compound & space group & theory & result \\
\hline
Li1 N3 Zr2 & C2/m, #12 & r2SCAN & mass density 5.45 g/cc; energy above the lowest-energy combination of other phases 44 meV per atom; E_coh per atom 6.21 eV/atom \\
K2BaNi2P2 & C2/m & r2SCAN+rVV10, from the Fermi surface & mean plasma energy ħω_p 2.41 eV \\